Simulation summary

[r2SCAN] Be₃ZnCsF₉ (space group P-6c2): in-plane electron effective mass m*_ab = 0.64 m₀, m_e*[001] = 0.57 m₀